* ordered In₀.₄Ga₀.₂Al₀.₄P (Cm): DFT (PBEsol) harmonic average of the effective mass of holes over crystal directions 0.244 m₀, excess enthalpy over a mechanical mixture of Cm Ga₃Al₂P₅ and Cm In₃Al₂P₅ 10.83 meV/atom
* ordered Ga₀.₅AlIn₀.₅O₃ (Cm): DFT (PBE) (remark: doubtful) harmonic average of the effective mass of holes over crystal directions 4.666 m₀